hexagonal LaPd₂In (P6₃/mmc, hexagonal); DFT-r2SCAN; bandwidth of hyperbolic dispersion 0.00 eV; ⟨ε2^inter⟩ (800–2500 nm) 25
orthorhombic ZrNbCo (Fddd, orthorhombic); DFT-r2SCAN; bandwidth of hyperbolic dispersion 0.00 eV; ⟨ε2^inter⟩ (800–2500 nm) 66
orthorhombic Y₃Pd₂Au (Cmmm, orthorhombic); DFT-r2SCAN; bandwidth of hyperbolic dispersion 0.00 eV; ⟨ε2^inter⟩ (800–2500 nm) 11
hexagonal LaNi₂Al (P6₃/mmc, hexagonal); DFT-r2SCAN; bandwidth of hyperbolic dispersion 0.00 eV; ⟨ε2^inter⟩ (800–2500 nm) 27
orthorhombic CaAu₄Si (Cmcm, orthorhombic); DFT-r2SCAN; bandwidth of hyperbolic dispersion 0.00 eV; ⟨ε2^inter⟩ (800–2500 nm) 51
hexagonal SmCd₂ (P6/mmm, hexagonal); DFT-r2SCAN; bandwidth of hyperbolic dispersion 0.00 eV; ⟨ε2^inter⟩ (800–2500 nm) 23
Ca2Ni4ZnP3 (P-4m2); DFT-r2SCAN; bandwidth of hyperbolic dispersion 0.00 eV; ⟨ε2^inter⟩ (800–2500 nm) 26
orthorhombic NbW₂Mo₃ (Cmmm, orthorhombic); DFT-r2SCAN; bandwidth of hyperbolic dispersion 0.00 eV; ⟨ε2^inter⟩ (800–2500 nm) 29
MgNiGe (Pnma); DFT-r2SCAN; bandwidth of hyperbolic dispersion 0.00 eV; ⟨ε2^inter⟩ (800–2500 nm) 38
orthorhombic BaPd₂Ga₂Al (Cmcm, orthorhombic); DFT-r2SCAN; bandwidth of hyperbolic dispersion 0.00 eV; ⟨ε2^inter⟩ (800–2500 nm) 35
V6FeRu (Cmmm); DFT-r2SCAN; bandwidth of hyperbolic dispersion 0.00 eV; ⟨ε2^inter⟩ (800–2500 nm) 59
AgGa4Al5 (C2/m); DFT-r2SCAN; bandwidth of hyperbolic dispersion 0.00 eV; ⟨ε2^inter⟩ (800–2500 nm) 115
tetragonal Sc₅Mg₂Pd₂Ga (P4/mbm, tetragonal); DFT-r2SCAN; bandwidth of hyperbolic dispersion 0.00 eV; ⟨ε2^inter⟩ (800–2500 nm) 35
Ca2Pd5Ga2Al (P4/mbm); DFT-r2SCAN; bandwidth of hyperbolic dispersion 0.00 eV; ⟨ε2^inter⟩ (800–2500 nm) 47
tetragonal SrCa₂RhIn (P4/mmm, tetragonal); DFT-r2SCAN; bandwidth of hyperbolic dispersion 0.00 eV; ⟨ε2^inter⟩ (800–2500 nm) 18
monoclinic Ca₈Mg₂Pt (C2/m, monoclinic); DFT-r2SCAN; bandwidth of hyperbolic dispersion 0.00 eV; ⟨ε2^inter⟩ (800–2500 nm) 29